DFT results

Formula; Space group; System; Functional; Remark; Result
Ba2Na3Se2Te2; I4/mmm; -; PET-OMAD-S (machine-learned potential); without LO-TO splitting; highest phonon wavenumber at q = 0 (without LO–TO splitting) 272 cm^-1
uranium borocarbide; Cmcm; +0.8% biaxial strain parallel to (001); r2SCAN; -; "largest B–ligand distance in the first coordination shell 1.581 angstrom; lattice strain Δd/d0 of the (001) planes -0.657 %"
ruthenium nickel silicide (RuNiSi); P4/nmm; constrained to the PtNiSi lattice; TPSS; -; "near-Fermi-level density of states (DOS, window half-width ≈ 0.2 eV) 0.979 states/eV per atom; spin polarization around the Fermi energy -19.37 %; largest on-site spin moment 0.877 μ_B"
Sc4Ru3Pd intermetallic; Cmmm; -; r2SCAN; -; near-Fermi-level density of states (DOS, window half-width ≈ 0.4 eV) 0.547 states/eV per atom
NiZnC6N6; Fm-3m; -; PBEsol; -; "G_VRH 13.29 GPa; Hill Young's modulus EH 37.02 GPa; elastic constant C11 103.4 GPa; elastic constant C12 34.51 GPa; elastic constant C44 6.12 GPa"
Fe2Pt3Ni2 intermetallic; Cm; -; PBEsol; -; "unit cell dimension a 8.700 angstrom; b lattice parameter 2.672 angstrom; lattice parameter c 7.785 angstrom; theoretical density 14.99 g/cm³; average nearest-neighbor distance ⟨dNN⟩ 2.531 angstrom; β angle of the conventional unit cell 94.59 deg"
hexagonal titanium diboride; -; [11-20] axis strained uniaxially by +3.6%; v2-sregTM; -; near-Fermi-level density of states (DOS, window half-width ≈ 0.2 eV) 0.134 states/eV per atom
CuPdSn6 intermetallic; R-3; constrained to the CuAuSn6 lattice; PBEsol; -; K0 60 GPa
Pb2HFBr2; P-4m2; -; r2SCANh; -; calculated band gap 3.17 eV
ZrGa12 intermetallic; Fm-3m; -; r2SCAN+rVV10+SOC; -; near-Fermi-level density of states (DOS, window half-width ≈ 0.4 eV) 0.390 states/eV per atom
Ti2Co2Cu2InAl; P-4m2; -; v2-sregTM; -; near-Fermi-level density of states (DOS, window half-width ≈ 0.2 eV) 0.909 states/eV per atom
Al5Sb3Se3; Pmm2; -; HSE06; -; largest Se–ligand distance in the first coordination shell 2.514 angstrom
Pd2CuAuZn intermetallic; Cmcm; -; vdW-DF-C09; doubtful: it includes the strain energy of another functional's geometry; ΔEf -0.28 eV per atom
cadmium aluminum selenide (CdAl4Se7); C2/c; -; GW (G₀W₀@r2SCAN); -; calculated minimum direct band gap 2.158 eV
MnNi2 intermetallic; C2/m; [010] axis strained uniaxially by +0.75%; PBEsol; -; net magnetic moment μ 0.00 Bohr magnetons per atom
Cd4Zn6TeS3Se6; Pm; -; B1WC; -; calculated minimum direct band gap 1.711 eV
Ag2Al3; I4/mmm; on the lattice of Ru2Al3; HSE06; -; near-Fermi-level density of states (DOS, window half-width ≈ 0.2 eV) 0.378 states/eV per atom
yttrium copper oxide (Y3CuO6); P-1; -; TPSSh; -; calculated band gap 1.72 eV
Pt2NiAgCo8 intermetallic; P2/m; -; optB88-vdW; -; "near-Fermi-level density of states (DOS, window half-width ≈ 0.4 eV) 1.114 states/eV per atom; spin polarization around the Fermi energy -62.62 %; largest on-site spin moment 1.682 μ_B"
titanium gallium nitride (Ti6GaN); R-3; -; PBEsol; -; near-Fermi-level density of states (DOS, window half-width ≈ 0.2 eV) 1.011 states/eV per atom
scandium sulfide (Sc3S2); R-3m; biaxially strained by -4.5% in the (10-10) plane, cell otherwise fixed; LDA; -; near-Fermi-level density of states (DOS, window half-width ≈ 0.2 eV) 0.927 states/eV per atom
LaPt2Zn2; I4/mmm; -; PBEsol; without LO-TO splitting; highest phonon wavenumber at q = 0 (without LO–TO splitting) 185 cm^-1
aluminum tantalum carbide (Al2TaC2); C2/m; C2/m ordering; r2SCAN; -; volume 11.7 A^3/atom
nickel tin antimonide (Ni2SnSb); P-6m2; -; HSE06; -; "near-Fermi-level density of states (DOS, window half-width ≈ 0.2 eV) 0.342 states/eV per atom; mean carrier speed at the Fermi energy 9.543 10⁵ m/s"
hafnium indium nitride (Hf3InN); Pm-3m; -; r2SCAN; -; "theoretical density 12.57 g/cm³; average nearest-neighbor distance ⟨dNN⟩ 2.406 angstrom; unit cell dimension a 4.444 angstrom; mean distance d_avg of the 2 nearest atoms from the Hf site 2.222 angstrom"
HfMn2Ag3 intermetallic; P4/mmm; -; PBEsol; -; "theoretical density 10.34 g/cm³; average nearest-neighbor distance ⟨dNN⟩ 2.794 angstrom; unit cell dimension a 2.849 angstrom; lattice parameter c 12.11 angstrom; d_avg (Ag site to first-shell neighbours) 2.951 angstrom"
zinc tin telluride (Zn4SnTe5); Imm2; -; PBEsol; -; electron effective mass m* 0.73 m_e
Fe5Pb intermetallic; P-3m1; nonmagnetic calculation; PBEsol; -; volume 12.4 A^3/atom
NbCo2 intermetallic; P6_3/mmc; +1.6% biaxial strain parallel to (0001); optB88-vdW; -; "near-Fermi-level density of states (DOS, window half-width ≈ 0.4 eV) 1.498 states/eV per atom; spin polarization around the Fermi energy -4.92 %; largest on-site spin moment 0.588 μ_B"
Ba2Lu2O5; Ima2; -; r2SCAN; -; largest Ba–ligand distance in the first coordination shell 2.946 angstrom
Mo2Re2S7Te; Pm; -; r2SCAN+D3(BJ); -; d_avg (Mo site to first-shell neighbours) 2.408 angstrom
calcium zinc bismuth antimonide (CaZnBiSb); I4/mmm; +1% biaxial strain parallel to (100); r2SCAN; -; "lattice parameter c 22.22 angstrom; theoretical density 6.631 g/cm³; average nearest-neighbor distance ⟨dNN⟩ 3.013 angstrom; shortest Sb–X distance (X in the first shell) 2.770 angstrom; largest Sb–ligand distance in the first coordination shell 2.796 angstrom; lattice strain Δd/d0 of the (100) planes -0.640 %"